| crystal | space group | theory | density of states within about 0.4 eV of the Fermi level [states/eV per atom] | shear modulus (Hill average) [GPa] | Young's modulus (Hill average) [GPa] | elastic constant C11 [GPa] | elastic constant C12 [GPa] | elastic constant C13 [GPa] |
|---|---|---|---|---|---|---|---|---|
| CrTiP | P$\bar{6}$2m, #189 | PBEsol | 0.582 | 135.1 | 337.0 | 403.8 | 147.1 | 144.0 |